amorphous SiO<sub>2</sub> film surface with an areal OH density of 4.1/nm², reaction O-H* + HfCl4 → O-HfCl3* + HCl at a full inhibitor layer of (tert-butyl)(dimethylamino)dimethylsilane (bound by SiMe2(tBu)(NMe2) + H* → SiC6H15* + C2H7N; 2.1 per nm²), at a gas pressure of 10 Pa, in a 1.45 nm² simulation cell by transition-state theory on optB88-vdW//r2SCAN+rVV10 (remark: not checked against measurements; one patch of a glass that a learned potential made; the slab has a lower form; with estimated vibrations) => log10 of the site-normalized net reaction rate in s⁻¹ at 150 °C, with competing channels neglected 0.6, log10 of the site-normalized net reaction rate in s⁻¹ at 250 °C, with competing channels neglected 0.3, log10 of the site-normalized net reaction rate in s⁻¹ at 350 °C, with competing channels neglected 0.2